We ran r²SCAN on BaCa₄Bi₂O₂ [Pmm2, no. 25] and found that its vt (polycrystal) is 2.195 km s⁻¹ and its Debye characteristic temperature from elastic data is 244.4 K.
When BaPtBiO₆ [P-31c, no. 163] is calculated with SevenNet-l3i5 (machine-learned potential), the vt (polycrystal) is 2.132 km s⁻¹ and the Debye characteristic temperature from elastic data is 275.9 K.